DFT results

bare NiSi(010), in the setting Pnma, whose b is the shortest axis, surface Ni atom (bonded to 4 Si, and to I and Ti of the adsorbate; 0.2 Å above the adsorbate-free surface's top heavy atom) beside intact adsorbed TiI4, coverage 0.89 per nm² | RPBE ΔSCF on r2SCAN+rVV10 geometries (remark: its lab check passed, but had no case like this; the thin slab distorts; the surface is metastable, as it has a lower form; partly dissociated, with a bond stretched by over 18%; at best metastable, as a reacted form is lower) | core-level Ni 2p3/2 binding-energy shift (relative to the substrate's own line) -0.61 eV